First-principles data

| Formula | Space group | Theory | Modulus of rigidity (G) [GPa] | Young modulus [GPa] |
|---|---|---|---|---|
| monoclinic Al2Ge2O7 | C2/c, no. 15 | r²SCAN | 67 | 171 |
| tetragonal Zr4CN | I41md, no. 109 | r²SCAN | 95 | 240 |
| La3BiO7 | Cmcm | r2SCAN+rVV10 | 65 | 169 |
| orthorhombic TiSiO4 | Cmmm, no. 65 | r²SCAN | 161 | 403 |
| tetragonal Ti3NbIr2 | P4mm, no. 99 | r²SCAN | 89 | 234 |
| cubic Ag3GeTe4 | Pm-3m, no. 221 | r2SCAN+rVV10 | 26 | 70 |
| CePtGa | Pnma | r2SCAN+rVV10 | 30 | 83 |
| rhombohedral Ti4WC5 | R-3m, no. 166 | r²SCAN | 213 | 513 |
| tetragonal CaCu2O4 | I41/a, no. 88 | r2SCAN+U+rVV10 | 60 | 156 |
| rhombohedral perovskite BiAlO3 | - | r²SCAN | 72 | 183 |
| tetragonal SrTe2 | I4/mcm, no. 140 | r²SCAN | 21 | 52 |
| cubic Pa2Co6B | Fm-3m, no. 225 | r²SCAN | 60 | 165 |
| rhombohedral Hf6O | R-3, no. 148 | r²SCAN | 78 | 197 |
| hexagonal LaAuO2 | P63/mmc, no. 194 | r²SCAN | 18 | 52 |
| stannite Ag2CdGeSe4 | I-42m, no. 121 | r2SCAN+rVV10 | 12 | 34 |
| tetragonal Zn2SiO4 | I-42d, no. 122 | r²SCAN | 46 | 126.2 |